Computed values

We ran DFT-PBEsol on Ba5Bi3 (No. 193) (remark: doubtful) and found that its DOS within ~0.4 eV of E_F is 0.443 states/eV per atom.